| compound | space group | case | method | remark | result |
|---|---|---|---|---|---|
| ordered Hg0.8Zn0.2S | I-4m2, #119 | in the Cd4ZnS5 lattice | hybrid DFT (HSE06) | - | calculated direct band gap 0.838 eV |
| Mg3Cd4S5Se2 | R3m, #160 | - | DFT-PBEsol | - | m_e* 0.17 mₑ |
| Ni2CoGa | F-43m, #216 | - | MS2 | - | net magnetization 0.60 μ_B/atom |
| LaAg2Zn | R-3m, #166 | - | DFT-PBEsol | - | volume 21.8 Å³/atom |
| ZrHf2Ru3 | P4/mmm | - | AM05 | - | calculated band gap E_g 0.00 eV |
| Si4GePt3 | R3, #146 | - | BLYP | - | calculated band gap E_g 0.00 eV |
| HfSb2 | P4/nmm | - | hybrid DFT (HSE06) | - | DOS within ~0.2 eV of E_F 0.300 states/eV per atom |
| BeZnSe2 | P3m1, #156 | -4.5% axial strain along [0001] at fixed cross-section | DFT (r2SCAN) | - | calculated direct band gap 3.156 eV |
| Cs3K2AuSb2 | R-3m, #166 | +1.2% biaxial strain parallel to (0001) | TASK | - | calculated band gap E_g 2.47 eV |
| Al6PAs3Sb2 | P3m1, #156 | - | DFT (r2SCAN) | - | direction-averaged hole mass m_h (harmonic mean) 0.290 mₑ |
| Hg2SnGeP4 | I-4, #82 | - | DFT (r2SCAN) | - | volume 23.9 Å³/atom |
| Ca2GaSi3 | Pmm2, #25 | - | DFT-PBEsol | - | DOS within ~0.2 eV of E_F 0.387 states/eV per atom; free-carrier plasma energy averaged over all directions 4.827 eV; directionally averaged resistivity–mean free path product 14.80 10⁻¹⁶ Ω m² |
| ZrRuZn2 | P4/mmm, #123 | in the ZrRuAu2 lattice | vdW-DF-cx | doubtful | average electron speed at the Fermi level 4.180 10⁵ m/s |
| Ti4Ni4In2SbP | I-4, #82 | - | hybrid DFT (HSE06) | without LO-TO splitting | highest phonon wavenumber at q = 0 (without LO–TO splitting) 320 cm^-1 |
| BaAgGa3 | Fmm2, #42 | - | SOGGA | - | DOS within ~0.4 eV of E_F 0.427 states/eV per atom |
| Ni2GeO4 | Fd-3m, #227 | +2% biaxial strain parallel to (001) | hybrid DFT (HSE06) | - | ρ 5.930 g/cm^3; ⟨d_NN⟩ 1.859 Å; min. Ni–1NN distance 2.042 Å; longest Ni bond length in the first coordination shell 2.095 Å; relative change in the (001) interplanar spacing -1.883 % |
| Ti2CuAl5 | Cmmm, #65 | - | DFT-PBEsol | - | DOS within ~0.2 eV of E_F 0.338 states/eV per atom; G_VRH 88.93 GPa; Young's modulus (Voigt–Reuss–Hill average) 214.0 GPa; Poisson's ratio (Hill) 0.203; aggregate compressional wave velocity V_P 7.596 km s⁻¹; speed of sound (shear waves, polycrystal) 4.637 km s⁻¹ |
| In2AlBi3 | Cm | - | DFT (r2SCAN) | - | volume 28.8 Å³/atom |
| Ge3TiO8 | P2/m, #10 | in the Ge3SiO8 lattice | DFT-PBEsol | - | calculated direct band gap 1.524 eV |
| CaRhN | P4/mmm, #123 | - | hybrid DFT (HSE06) | doubtful: it includes the strain energy of another functional's geometry | enthalpy of formation -0.60 eV per atom |
| RuAgO4 | I-4, #82 | - | N12-SX | - | largest local magnetic moment (spin contribution) 0.684 μ_B |
| TiMo5 | P-1 | - | AM05 | - | DOS within ~0.4 eV of E_F 0.601 states/eV per atom |
| ordered Ge0.5Si0.5C | R3m, #160 | +1% [0001] uniaxial strain | DFT-PBEsol | - | calculated direct band gap 1.897 eV |
| RbTl3In4Se4 | Cm | - | AM05 | doubtful: it includes the strain energy of another functional's geometry | enthalpy of formation -0.43 eV per atom |